Task: estimate the PW6B95-D3(BJ)//ωB97X-D3(BJ) result for the gas-phase ligand exchange Rh(acac)(cod) + SiH2Cl2 → RhH(cod) + SiHCl2OC(CH3)(CHC(CH3)(O)) (acac: acetylacetonate, cod: 1,5-cyclooctadiene) (remark: not checked against measurements).
Answer: Δ_rH(298 K) 101.2 kJ/mol

Task: estimate the PBE0-D3(BJ)//ωB97X-D3(BJ) result for the gas-phase abstraction Ru(cod)(CO)3 + O → Ru(cyclo[CH2CH2CHCHCH2CHCHCH])(CO)3 + OH (cod: 1,5-cyclooctadiene) (remark: the same calculation in ωB97M-V missed its lab check on transition metals' reaction enthalpies).
Answer: Δ_rH(298 K) -79.8 kJ/mol

Q: What does ωB97M-V//ωB97X-D3(BJ) give for the reaction of ReF₆ with HI to form ReF₅I and HF in the gas phase (remark: this method missed its lab check on transition metals' reaction enthalpies; strong spin-orbit coupling is left out)?
A: The Δ_rH(298 K) is 21.6 kJ/mol, the ΔG of reaction at 100 °C and 1 bar is 21.1 kJ/mol, the ΔG of reaction at 200 °C and 1 bar is 20.9 kJ/mol, the ΔG of reaction at 300 °C and 1 bar is 20.8 kJ/mol and the ΔG of reaction at 400 °C and 1 bar is 20.6 kJ/mol.

Q: What does PBE0-D3(BJ)//ωB97X-D3(BJ) give for the reaction GeCl₄(g) + Si₂Cl₆(g) → GeCl₃SiCl₃(g) + SiCl₄(g) (remark: not checked against measurements)?
A: The Δ_rH(298 K) is -40.9 kJ/mol.

Task: estimate the ωB97M-V//ωB97X-D3(BJ) result for the gas-phase ligand exchange SiCl3CH2CH3 + Zn(C2H5)2 → SiCl2(CH2CH3)2 + Zn(C2H5)Cl (remark: not checked against measurements).
Answer: Δ_rH(298 K) -86.0 kJ/mol, ΔG of reaction at 100 °C and 1 bar -79.6 kJ/mol, ΔG of reaction at 200 °C and 1 bar -77.9 kJ/mol, ΔG of reaction at 300 °C and 1 bar -76.1 kJ/mol and ΔG of reaction at 400 °C and 1 bar -74.4 kJ/mol

Task: estimate the r2SCAN-D4//ωB97X-D3(BJ) result for the SiH₂N(CH₃)₂ + CHF₃ abstraction channel of the gas-phase SiH₃N(CH₃)₂ + CF₃ reaction.
Answer: Δ_rH(298 K) -67.8 kJ/mol

Q: What does ωB97M-V//ωB97X-D3(BJ) give for the gas-phase reaction Mo(N(CH₃)₂)4 + AlH₃ → MoH(N(CH₃)₂)3 + AlH₂(N(CH₃)₂) (remark: not checked against measurements)?
A: The Δ_rH(298 K) is -20.1 kJ/mol, the ΔG of reaction at 100 °C and 1 bar is -41.7 kJ/mol, the ΔG of reaction at 200 °C and 1 bar is -48.0 kJ/mol, the ΔG of reaction at 300 °C and 1 bar is -54.3 kJ/mol and the ΔG of reaction at 400 °C and 1 bar is -60.7 kJ/mol.

Task: estimate the PW6B95-D3(BJ)//ωB97X-D3(BJ) result for the gas-phase ligand-exchange reaction SiH₃N(CH₃)₂ + SiCl(CH₃)₃ → SiH₂ClN(CH₃)₂ + SiH(CH₃)₃ (remark: not checked against measurements).
Answer: Δ_rH(298 K) 0.1 kJ/mol

Q: What does r2SCAN-D4//ωB97X-D3(BJ) give for the gas-phase oxidative addition Rh(hfac)(CO) + HCl → RhH(hfac)Cl(CO) (hfac: hexafluoroacetylacetonate) (remark: the same calculation in ωB97M-V missed its lab check on transition metals' reaction enthalpies)?
A: The Δ_rH(298 K) is -137.3 kJ/mol.

Q: What does CCSD(T)//ωB97X-D3(BJ) give for the gas-phase protolysis ScCl3 + CH3CH2OH → Sc(CH3CH2O)Cl2 + HCl (remark: the same calculation in ωB97M-V missed its lab check on transition metals' reaction enthalpies)?
A: The Δ_rH(298 K) is 5.7 kJ/mol.

Task: estimate the ωB97M-V//ωB97X-D3(BJ) result for the gas-phase ligand-exchange reaction AlH(C₂H₅)₂ + SiH₄ → AlH₂(C₂H₅) + SiH₃CH₂CH₃ (remark: not checked against measurements).
Answer: Δ_rH(298 K) -3.3 kJ/mol, ΔG of reaction at 100 °C and 1 bar -12.0 kJ/mol, ΔG of reaction at 200 °C and 1 bar -15.1 kJ/mol, ΔG of reaction at 300 °C and 1 bar -18.2 kJ/mol and ΔG of reaction at 400 °C and 1 bar -21.5 kJ/mol

Task: estimate the PW6B95-D3(BJ)//ωB97X-D3(BJ) result for the reaction of SiBr₃OH with H₂O to form SiBr₂(OH)₂ and HBr in the gas phase.
Answer: Δ_rH(298 K) -26.0 kJ/mol

Q: What does PBE0-D3(BJ)//ωB97X-D3(BJ) give for the gas-phase protolysis TiCpCl3 + HI → TiCpCl2I + HCl (remark: the same calculation in ωB97M-V missed its lab check on transition metals' reaction enthalpies)?
A: The Δ_rH(298 K) is 3.7 kJ/mol.

Q: What does r2SCAN-D4//ωB97X-D3(BJ) give for the gas-phase reaction Hf(CH3O)3Cp + Si(OH)3(Si(OH)3) → Hf(Si(OH)3)(CH3O)2Cp + Si(OH)3(OCH3) (second reactant: a molecular model of an oxygen vacancy, which is an Si-Si bond; surface modeled: silica) (remark: not checked against measurements)?
A: The Δ_rH(298 K) is 24.6 kJ/mol.

Task: estimate the r2SCAN-D4//ωB97X-D3(BJ) result for the reaction of Mo(NH₂)₂Cl₃ with NH₃ to form Mo(NH₂)₃Cl₂ and HCl in the gas phase (remark: the same calculation in ωB97M-V missed its lab check on transition metals' reaction enthalpies).
Answer: Δ_rH(298 K) 34.6 kJ/mol

Q: What does ωB97M-V//ωB97X-D3(BJ) give for the reaction of Hf(OH)₂F₂ with H₂O to form Hf(OH)₃F and HF in the gas phase (remark: this method missed its lab check on transition metals' reaction enthalpies)?
A: The Δ_rH(298 K) is 50.1 kJ/mol, the ΔG of reaction at 100 °C and 1 bar is 49.1 kJ/mol, the ΔG of reaction at 200 °C and 1 bar is 48.7 kJ/mol, the ΔG of reaction at 300 °C and 1 bar is 48.1 kJ/mol and the ΔG of reaction at 400 °C and 1 bar is 47.3 kJ/mol.